Formula & Case & Method & Remark & Edge a of its 28-atom cell [Å] & Edge b of its 28-atom cell [Å] & Edge c of its 28-atom cell [Å] \\
\hline
bulk Al$_{0.86}$B$_{0.14}$N in the wurtzite structure & ordered alloy with zigzag chains of the rarer cation, stress-free & r2SCAN+rVV10 & not checked against measurements & 8.015 & 8.035 & 4.827 \\